According to DFT-PBEsol, neutral nickel on the scandium site (Ni(Sc)) in Heusler ScNi2Ga (32-atom cell) has an electronic density of states near the Fermi level (within about 0.4 eV) of 0.660 states/eV per atom.
At the rVV10 level, a neutral Se-on-S antisite (site 3 of 3) in TaMoS3Se (space group P-3m1) (36-atom cell, from the pure elements) shows a ΔE_f of 0.7 eV.
According to r2SCAN+D4, the (100) facet of BaGaAlTe4 (space group P4/nbm) (12.6 Å film) has a valence band maximum below the vacuum level of 5.6 eV.
At the DFT (LDA) level, a (110) surface slab of RuPtP (about 8 Å thick, with Au for the outermost Pt) shows an electronic density of states near the Fermi level (within about 0.2 eV) of 0.574 states/eV per atom.
At the optB88-vdW level, a neutral Hf vacancy (site 6 of 6) in Hf6TiC5N2 (space group Cm) (42-atom cell, from the pure elements) (remark: doubtful: it includes the strain energy of another functional's geometry) shows a ΔE_f of 6.5 eV.
According to DFT-PBEsol, BaSnS3 (space group Pnma) has a strong-absorption onset (α = 10 μm⁻¹) of 2.355 eV, a reflectivity at 589 nm of 26.52 %, a real refractive index (589 nm) of 3.063, a k at 589 nm of 0.406, a real refractive index (193 nm) of 1.772 and a k at 193 nm of 2.330.
At the rVV10 level, a nitrogen-on-oxygen substitution (N(O)) (next to 1 Se and 2 V) in H2VSeO5 (space group P-1) (1 in 20) shows an energy of substitution of 3.0 eV.
According to DFT-r2SCAN, Cu substituting for Pd in BaPdAg2Ga4 (space group R-3m) (1 in 4) has an energy of substitution of 1.2 eV.
At the DFT-r2SCAN level, a neutral Sr vacancy (23-fold site) in Sr3VSi2O8 (space group P-3m1) (42-atom cell) (remark: doubtful: the cell's symmetry or starting geometry may have kept it from a lower structure) shows a maximum site-projected spin moment of 1.892 Bohr magnetons.
According to DFT-PBEsol, a chlorine-on-selenium substitution (Cl(Se)) (next to 3 Cd and 1 Zn) in Cd2Zn3Se2Te3 (space group Cm) (25% Cl) has a computed largest eigenvalue gap in the neighborhood of the Fermi level of 0.681 eV and a computed electronic gap between occupied and empty levels of 0.000 eV.
At the DFT-r2SCAN level, the (11-20) facet of Nb4AlC2As (space group P-6m2) (4.8 Å film) shows a work function Φ of 3.9 eV.
At the r2SCAN+SOC level, Au5AgGa2 (space group I4/mcm) shows an electronic density of states near the Fermi level (within about 0.4 eV) of 0.243 states/eV per atom.
According to SCAN+rVV10, the (100) facet of SrMg2PtSi (space group I4mm) (6.6 Å film) (remark: doubtful: it includes the strain energy of another functional's geometry) has a surface energy γ of 1.2 J/m2.
At the DFT-r2SCAN level, P substituting for O (1-fold site) in RbInW2O8 (space group P-3m1) (12.5% P) shows an a-axis lattice constant of 5.926 Å, a c-axis length of 7.606 Å, an average distance from the dopant site to its nearest neighbor of 2.293 Å and a ΔV/V (per-atom volumes) of 2.125 %.
At the r2SCAN+D3(BJ) level, ordered InSe0.75S0.25 (space group P1) shows a density of 5.783 g/cm³, an average nearest-neighbor distance of 2.619 Å, an a-axis lattice constant of 6.177 Å, a b lattice parameter of 6.211 Å, a c-axis length of 6.222 Å and a Se–neighbour distance averaged over the 3 closest atoms of 2.680 Å.
At the DFT (LDA) level, FeNi3B2 (space group Fmm2) shows an electronic density of states near the Fermi level (within about 0.4 eV) of 0.774 states/eV per atom, a near-E_F spin polarization of -28.67 % and a maximum site-projected spin moment of 1.905 Bohr magnetons.
At the r2SCAN+SOC level, the (11-20) facet of LaAuZnAs2 (space group P3m1) (4.3 Å film) (remark: doubtful: it includes the strain energy of another functional's geometry) shows a surface energy γ of 0.6 J/m2.
According to vdW-DF3-opt2, B3N2As (space group R32) (remark: doubtful: it includes the strain energy of another functional's geometry) has a heat of formation of -0.6 eV per atom.
According to PET-OMat-S (machine-learned potential), neutral hydrogen in an interstitial position (H(i)) in ZnSn2 (space group Fm-3m) (24-atom cell, Sn-rich) has a ΔE_f of 1.0 eV.
At the vdW-DF2 level, InAl2C (space group C2/m) shows a computed band gap of 0.0 eV.
According to DFT-HSE06, neutral hydrogen in an interstitial position (H(i)) in HgGaAlS3Se (space group P1) (35-atom cell) has a computed largest eigenvalue gap in the neighborhood of the Fermi level of 2.526 eV and a computed electronic gap between occupied and empty levels of 0.000 eV.
At the DFT-r2SCAN level, Mn2Fe5 (space group P-1) shows an a-axis lattice constant of 4.826 Å, a b lattice parameter of 5.884 Å, a c-axis length of 6.644 Å, a density of 7.258 g/cm³, an average nearest-neighbor distance of 2.476 Å and a shortest interatomic distance d_min of 2.409 Å.
According to DFT-HSE06, a magnesium-on-lithium substitution (Mg(Li)) in Li2SrSnSe4 (space group I-42m) (1 in 8) (remark: doubtful: it includes the strain energy of another functional's geometry) has an energy of substitution of 1.4 eV.
At the PBEsol+D3 level, an aluminum-on-zinc substitution (Al(Zn)) (site 1 of 3) in Mg2Zn3Se2Te3 (space group Cm) (1 in 9) (remark: doubtful: it includes the strain energy of another functional's geometry) shows an energy of substitution of 0.7 eV.